First-principles data

crystal	system	theory	remark	result
Si(100)-(2×1), with one OH and one H on each dimer, and every OH on the same side of the row	band of the antisymmetric C-H stretch of CH3 bonded to N (the lower in wavenumber of 2 such; 4 modes per cell) at the reacting site after the step O-H* + Hf(NEtMe)4 → O-Hf(NEtMe)3* + HNEtMe, 1.2 nm² cell	GGA-PBEsol	the product may have lower forms	harmonic wavenumber (intensity-weighted mean) 2920 cm-1
α-cristobalite SiO2(101) slab bearing 4.9 single silanols (≡Si-OH) per square nanometer of surface	band of the bend of OH bonded to Si (mixed with the motion of the slab's own bonds; one mode per cell) at the reacting site before the step O-MoCl4* + H2O → O-MoCl3(OH)* + HCl (earlier: MoCl5 binds at O-H and loses Cl as HCl), in-plane cell area of 1.6 nm²	rev-vdW-DF2	such values missed their lab check in r2SCAN+rVV10	harmonic wavenumber 969 cm-1